Computed values

| compound | space group | case | method | result |
|---|---|---|---|---|
| Cs5Ba4Nb4O16 | Cmcm | (010) surface | r2SCAN+rVV10 | E$_{surf}$ 0.10 J/m^2 |
| W$_{7}$YCa$_{23}$AtO$_{48}$ | P$\bar{1}$ | - | r2SCANh | V/N 12.9 Å³ per atom |